Simulation summary

| crystal | case | functional | remark | bulk modulus (Voigt–Reuss–Hill average) [GPa] | Hill-averaged shear modulus [GPa] |
|---|---|---|---|---|---|
| Zr-doped o-HfO2 (Pca2₁) at 75% of the cation sites, with the dopants layered in successive adjacent cation planes perpendicular to b | no external stress, supercell composition Zr24Hf8O64 | LDA | not checked against measurements | 229 | 113 |
| vacancy-compensated Sr-doped Pca2₁ HfO2 (Sr on 6.25% of cation sites, vacancies on 3.12% of O sites) with the dopants filling adjacent cation planes normal to b in turn | no external stress, supercell composition Hf30Sr2O62 | HSE06 | not checked against measurements | 172 | 96 |
| HfO2:Zn (9.38 cat%) in the monoclinic P21/c phase with compensating V_O on 4.69% of sites | σ = 0, single SQS configuration, Hf29Zn3O61 | r²SCAN+rVV10 | not checked against measurements | 201 | 89 |
| Al-doped polar orthorhombic (Pca2_1) HfO2 with Al on 6.25% of cation sites, compensating vacancies on 1.56% and uncompensated vacancies on 3.12% of the O sites | σ = 0, single SQS configuration, Hf30Al2O61 | LDA | not checked against measurements | 226 | 104 |